DFT results

Calculations on a C atom (in C5H12CuNO; bonded to 2 H, N and C) of the adsorbed product of the step Si-H* + Cu(dmap)2 → Si-Cu(dmap)* + Hdmap (dmap = 1-dimethylamino-2-propoxo) on Si(100)-(2×1), with one H on each dimer atom (coverage 0.85 per nm²) with HSE06 ΔSCF on r²SCAN+rVV10 geometries (remark: its lab check passed, but had no case like this; the product may have lower forms) yield a C 1s binding energy (referenced to the vacuum level of the adsorbate-free surface, calibrated to one measured line) of 290.32 eV.
Calculations on a C atom (bonded to 2 H, C and Al; C-C 1.54 Å, C-Al 2.00 Å) of intact adsorbed AlEt3 on bare monoclinic ZrO2(-111) (coverage 0.75 per nm²) with PBEsol ΔSCF on r²SCAN+rVV10 geometries (remark: its lab check passed, but had no case like this) yield a C 1s binding energy (referenced to the vacuum level of the adsorbate-free surface, calibrated to one measured line) of 288.53 eV.
With HSE06 ΔSCF on r²SCAN+rVV10 geometries, we obtain for a C atom (in a molecule with no bond to the surface; bonded to 2 H, N and C; one of 2 alike) of intact adsorbed HNEt2 on amorphous SiO2 with 4.1 OH per nm² (coverage 0.69 per nm²) (remark: its lab check passed, but had no case like this; one small patch, and a learned potential made the glass; the surface is metastable, as it has a lower form; at best metastable, as a reacted form is lower) a C 1s binding energy (referenced to the vacuum level of the adsorbate-free surface, calibrated to one measured line) of 291.16 eV.
Calculations on a C atom (in C6H14N; bonded to H, N and 2 C; one of 2 alike) of the adsorbed product of the step SiH3(NiPr2) → SiH3* + NiPr2* on pristine copper (111) substrate (adsorbed at an areal density of 1.14/nm²) with RPBE ΔSCF on r²SCAN+rVV10 geometries (remark: its lab check passed, but had no case like this; the product may have lower forms) yield a C 1s core-level binding energy (CLBE, Fermi-level reference, aligned to one measured peak) of 285.08 eV.
With PBEsol ΔSCF on r²SCAN+rVV10 geometries, we obtain for a C atom (bonded to 3 H and C; one of 3 alike) of intact adsorbed tBuOH on hydroxylated monoclinic HfO2(-111), with 2.3 terminal OH and 2.3 bridging OH per nm² (coverage 0.76 per nm²) (remark: its lab check passed, but had no case like this) a C 1s binding energy (referenced to the vacuum level of the adsorbate-free surface, calibrated to one measured line) of 289.93 eV.
Calculations on a C atom (in a molecule with no bond to the surface; bonded to H and 2 C; one of 5 alike) of intact adsorbed aniline on amorphous Si3N4 with 4.3 NH2 and 4.3 NH per nm² (coverage 0.86 per nm²) with HSE06 ΔSCF on r²SCAN+rVV10 geometries (remark: its lab check passed, but had no case like this; one small patch, and a learned potential made the glass; the surface is metastable, as it has a lower form) yield a C 1s binding energy (referenced to the vacuum level of the adsorbate-free surface, calibrated to one measured line) of 288.65 eV.
With PBEsol ΔSCF on r²SCAN+rVV10 geometries, we obtain for a C atom (in C6H6, which has no bond to the surface; bonded to H and 2 C; one of 6 alike) of reacted (benzene)(1,3-cyclohexadiene)ruthenium (split into C6H8Ru (on O and Ru) and C6H6 (with no bond to the surface)) on O(2×2)/Ru(0001) surface with hcp-site O at 1/4 ML coverage (adsorbed at an areal density of 0.99/nm²) (remark: its lab check passed, but had no case like this; other products may be lower; a charge-transfer final state, so the main line may lie higher) a C 1s core-level binding energy (CLBE, Fermi-level reference, aligned to one measured peak) of 284.21 eV.
With PBEsol ΔSCF on r²SCAN+rVV10 geometries, we obtain for a C atom (in C5H5Mg; bonded to H, 2 C and Mg; one of 5 alike) of the adsorbed product of the step Si-H* + MgCp2 → Si-Mg(C5H5)* + CpH on Si0.5Ge0.5(100)-(2×1) slab whose dimer atoms each carry one H (adsorbed at an areal density of 0.82/nm²) (remark: its lab check passed, but had no case like this; one random arrangement of the alloy; the product may have lower forms) a C 1s binding energy (referenced to the vacuum level of the adsorbate-free surface, calibrated to one measured line) of 289.48 eV.
With HSE06 ΔSCF on r²SCAN+rVV10 geometries, we obtain for a C atom (in C11H24N3Zr; bonded to 3 H and N; one of 6 alike) of reacted ZrCp(NMe2)3 (turned into C11H24N3Zr (with H from the slab, on O)) on amorphous Al2O3 with 7.2 OH groups/nm² (adsorbed at an areal density of 0.45/nm²) (remark: its lab check passed, but had no case like this; one small patch, and a learned potential made the glass; the surface is metastable, as it has a lower form; other products may be lower) a C 1s binding energy (referenced to the vacuum level of the adsorbate-free surface, calibrated to one measured line) of 290.87 eV.
Calculations on a C atom (bonded to 3 H and Si; one of 2 alike) of intact adsorbed SiMe2(NMe2)2 on bare (100) face of MgO (adsorbed at an areal density of 0.71/nm²) with HSE06 ΔSCF on r²SCAN+rVV10 geometries (remark: its lab check passed, but had no case like this) yield a C 1s binding energy (referenced to the vacuum level of the adsorbate-free surface, calibrated to one measured line) of 289.51 eV.
With PBEsol ΔSCF on r²SCAN+rVV10 geometries, we obtain for a C atom (bonded to 2 H and O, and to Ir of the surface) of intact adsorbed HCHO on Ir(111) with one fcc-bound O atom per four top-layer Ir atoms (2×2 periodicity) (adsorbed at an areal density of 0.98/nm²) (remark: at best metastable, as a reacted form is lower) a C 1s core-level binding energy (CLBE, Fermi-level reference, aligned to one measured peak) of 284.42 eV.
With PBEsol ΔSCF on r²SCAN+rVV10 geometries, we obtain for a C atom (bonded to 2 C and O) of intact adsorbed hexafluoroacetylacetone (enol) on bare β-Ga2O3 (010) surface (adsorbed at an areal density of 0.73/nm²) (remark: its lab check passed, but had no case like this; the surface is metastable, as it has a lower form; at best metastable, as a reacted form is lower; a bond of the surface opens) a C 1s binding energy (referenced to the vacuum level of the adsorbate-free surface, calibrated to one measured line) of 292.92 eV.